Calculated properties

crystal & space group & method & shortest distance between two atoms [Å] \\
\hline
La3NPSb & P21/m & r²SCAN & 2.237 \\
Pd6Cu2Ge & C2/m & r²SCAN & 2.496 \\